Calculated properties

rev-vdW-DF2//r2SCAN+rVV10 run on CrCp2 adsorbed on α-cristobalite SiO2(101) with 4.9 single silanols per nm², coverage 0.61 per nm², intact (remark: the same calculation in r2SCAN+rVV10 missed its lab check) finished: adsorption energy (negative if bound) = -0.63 eV
RPA@PBEsol//r2SCAN+rVV10 run on aniline adsorbed on Si(100)-(2×1), with one OH and one H on each dimer, and every OH on the same side of the row, coverage 0.85 per nm², intact (remark: not checked against measurements) finished: adsorption energy (negative if bound) = -0.67 eV